First-principles data

At the r²SCAN ΔSCF level, interstitial C in wurtzite AlN in P63mc (charge +4, atom: Al with 4 N at 1.79 to 1.96 Å and 1 C at 2.20 Å, 2.2 Å from the defect) (remark: such values missed their lab check, which had only other elements) shows an Al 2p core-level shift (CLS) referenced to the ideal bulk crystal of 2.67 eV, an initial-state contribution to the Al 2p core-level shift relative to the perfect crystal of 2.67 eV and a screening contribution to the Al 2p binding-energy shift with respect to the pristine crystal of 0.00 eV. At the r²SCAN+rVV10 level, RuCp2 adsorbed on bare Si(100), with buckled dimers (p(2×2)) (coverage 0.85 per nm², intact) (remark: partly dissociated, with a bond stretched by over 18%) shows a Q_Bader(adsorbate), net of -0.70 e and a vacuum-level change caused by the adsorbate of -1.26 eV.